NbRh2Al (space group #225)
functional: vdW-DF3-opt1
average DOS within approximately ±0.2 eV of the Fermi level: 1.274 states/eV per atom
mean Fermi velocity ⟨v_F⟩: 2.122 10⁵ m/s

Ca2SnO4 (space group Pbam)
functional: PET-OMat-S (machine-learned potential)
directionally averaged lattice thermal conductivity κ_L at 300 K: 8.179 W/m-K
direction-averaged lattice contribution to the thermal conductivity at 300 K with every element isotopically pure: 8.290 W/m-K